Simulation summary

rev-vdW-DF2 run on dissociation step *CH₃NC → *CH₃N + *C on the Al-terminated (100) facet of RuAl (remark: this method missed its lab check) finished: reaction barrier measured from the adsorbed reactant = 1.29 eV
LDA run on wurtzite AlN with Sc on 33.3% of the cation sites, with the dopants filling adjacent basal planes in turn, stress-free, Al32Sc16N48 cell, lowest unconstrained path found for polarization reversal in 48 formula units (remark: not checked against measurements) finished: ΔE_sw (switching barrier) = 62.4 meV per formula unit
ωB97M-V//ωB97X-D3(BJ) run on the gas-phase dissociative ionization e⁻ + AsPhCl2 → AsCl2⁺ + Ph + 2 e⁻ (remark: not checked against measurements) finished: 0 K thermochemical limit for the reaction = 11.70 eV
r2SCAN run on amorphous In-Ga-Zn oxide (In:Ga:Zn = 1:2:1), Zn atom (bonded to 4 O; to 5 O without the defect; 2.57 Å from the defect) at an O vacancy (charge 0; the missing O was bonded to 1 In, 2 Ga and 1 Zn; nearest metals Ga at 1.6 Å, In at 1.7 Å, Ga at 2.5 Å, Zn at 2.6 Å and In at 3.8 Å) (remark: not checked against measurements; a learned potential made the glass; with the core hole its sign may differ) finished: initial-state chemical shift of the Zn 1s binding energy from its mean in the defect-free film = 0.39 eV, initial-state Zn 1s core-level binding energy shift relative to the same atom in the defect-free structure = 0.11 eV
HSE06 on r2SCAN geometries run on amorphous InGaZnO4, O atom (bonded to 1 In, 1 Ga and 1 Zn; 3.74 Å from the defect) at an O vacancy (charge +2; the missing O was bonded to 1 In and 3 Zn; nearest metals Zn at 2.2 Å, In at 2.2 Å, Zn at 2.4 Å, Zn at 2.5 Å and Zn at 3.3 Å) (remark: such values missed their lab check; a learned potential made the glass) finished: ¹⁷O quadrupolar coupling constant C_Q = 4.75 MHz
scalar-relativistic CCSD(T) run on Ar–Cd pair (neutral atoms, isolated), unrestricted formalism, lowest electronic state obtained (remark: unlike r2SCAN's) finished: difference between the numbers of majority- and minority-spin electrons at 0.4 Å = 2, difference between the numbers of majority- and minority-spin electrons at 0.6 Å = 0.00
HSE06 on r2SCAN geometries run on amorphous In-Ga-Zn oxide (In:Ga:Zn = 4:1:1), O atom (bonded to 2 In and 1 Ga; 3.75 Å from the defect) at interstitial H (charge -1; as a hydroxyl; nearest metals In at 2.4 Å, Zn at 2.5 Å, In at 2.5 Å, In at 2.8 Å and In at 2.9 Å) (remark: such values missed their lab check; a learned potential made the glass; metals trap two of the electrons, and in HSE06 such forms are almost never as stable as charge +1; includes a lasting rearrangement of the glass) finished: ¹⁷O quadrupolar coupling constant C_Q = 5.54 MHz
B3LYP-D4/C-PCM run on first intermediate on the reaction profile for Si-Ge bond breaking in water with HF as the etchant (SiGe represented by the SiH(OH)₂-GeH₃ cluster), 3 further explicit waters, etchant at 1 mol/L, associative path; at this point: adduct finished: silicon–germanium separation along the bond to the leaving group = 2.404 Å, new Si–F bond length = 1.777 Å, angle θ between the newly formed bond and the bond to the leaving group (LG) = 87 deg
PBE0-D3(BJ) run on gas-phase reaction IrCp(CO)(PEt3) → IrCp(PEt3) + CO finished: Ir-C bond length to the leaving ligand in the reactant = 1.810 Å, total Wiberg-Mayer bond order to the leaving ligand = 1.31, relaxed force constant of the cleaved bond, before cleavage = 502 N/m, Σq_Bader over the atoms of the leaving ligand, reactant state = -0.32 e, D_e to unrelaxed fragments = 353 kJ mol⁻¹
transition-state theory on ωB97M-V//r2SCAN+rVV10 run on H-terminated Si(001)-(2×1) with one subsurface Ge atom directly below the reaction site, reaction SiCl2(g) + H* → SiHCl2* (insertion in a surface bond) at a surface Si atom, surface cell area 2.36 nm² (remark: not checked against measurements) finished: log10 of the rate in s⁻¹ per unoccupied site for gas-phase reactant at 1 Torr crossing the barrier at 400 °C = -1.2, log10 of the rate in s⁻¹ per unoccupied site for gas-phase reactant at 1 Torr crossing the barrier at 600 °C = -0.6, log10 of the rate in s⁻¹ per unoccupied site for gas-phase reactant at 1 Torr crossing the barrier at 800 °C = -0.1, log10 of the rate in s⁻¹ per unoccupied site for gas-phase reactant at 1 Torr crossing the barrier at 1000 °C = 0.2, log₁₀ of the first-order rate constant for reaction from the adsorbed state, in s⁻¹, at 400 °C = 6.2, log₁₀ of the first-order rate constant for reaction from the adsorbed state, in s⁻¹, at 600 °C = 7.6
transition-state theory on ωB97M-V//r2SCAN+rVV10 (no better than guessing on published processes) run on amorphous Si3N4 with 4.3 NH2 and 4.3 NH per nm² versus amorphous SiO2 with 4.1 OH per nm², initial uptake of HfCl4 after the inhibitor trimethoxy(propyl)silane (100 Pa; a full layer wherever it stays), precursor at 10 Pa (remark: r2SCAN+rVV10 missed its lab check on sticking probabilities; first steps on ideal surfaces, not a film's selectivity; one patch of a glass that a learned potential made; the slab has a lower form; this approach missed its lab check on selectivity; uptake on Si3N4 may be too high) finished: log10 of the uptake selectivity for Si₃N₄ over SiO₂ (ratio of rates) at 150 °C = 0.0, log10 of the uptake selectivity for Si₃N₄ over SiO₂ (ratio of rates) at 250 °C = 0.0, log10 of the uptake selectivity for Si₃N₄ over SiO₂ (ratio of rates) at 350 °C = 0.0
ωB97M-V//ωB97X-D3(BJ) run on dissociative electron attachment to gas-phase InH(NH₂)₂ yielding H⁻ and In(NH₂)₂ (remark: not checked against measurements) finished: 0 K thermochemical limit for the reaction = 2.32 eV
rev-vdW-DF2//r2SCAN+rVV10 run on hydroxylated α-cristobalite SiO₂(101) with 4.9 single silanols per nm², reaction O-H* + SiMe3Cl + pyridine → O-SiMe3* + pyridine·HCl (first ligand exchange), surface cell area 1.63 nm² (remark: r2SCAN+rVV10 missed its lab check on barriers) finished: surface reaction barrier from the adsorbed reactant, E_act = 0.98 eV, transition-state energy relative to the separated reactants = -0.36 eV, reverse activation energy from the adsorbed products = 1.17 eV, overall energy barrier including desorption (largest rise from any state to a later one) = 0.98 eV
harmonic transition-state theory on r2SCAN+rVV10//rev-vdW-DF2 run on Nb(CH₂)(CH₃)* → Nb(CH₃)* + CH₂* on Si-terminated NbSi₂(101̄2) (remark: the same calculation in rev-vdW-DF2 missed its lab check on barriers) finished: log10 of the rate constant of the forward reaction in s⁻¹ at 200 °C = 3.3, log10 of the rate constant of the forward reaction in s⁻¹ at 300 °C = 4.9, log10 of the rate constant of the forward reaction in s⁻¹ at 400 °C = 6.1, log10 of the reverse rate coefficient in s⁻¹ per surface site at 300 °C, for unit coverages of the reacting species = 4.5
HSE06 run on monoclinic Ga₂O₃, nitrogen-hydrogen pair (N_{O}–Hᵢ), ground-state structure at each charge state q (remark: the pair may not be bound; the supercell may bias an open shell's anisotropy; not checked against measurements) finished: formation energy shift per percent of tensile biaxial (001) strain, q = +3, at E_F = E_V = -78 meV/%, formation energy change per unit tensile strain under [100] uniaxial stress, q = +3, E_F at the valence band maximum = 58 meV/%
r2SCAN run on TiTaN₂ (space group I4₁/amd, No. 141), nickel diffusing interstitially, alloy with ordered site occupancies finished: q_Bader(Ni) at the transition state = 0.09 e, Ni magnetic moment at the saddle point = 0.0 μB, defect relaxation volume in the saddle-point configuration = 17.8 Å³, d_min(Ni-N) at the TS = 1.81 Å, d_min(Ni-Ti) at the TS = 2.04 Å, d_min(Ni-Ta) at the TS = 2.23 Å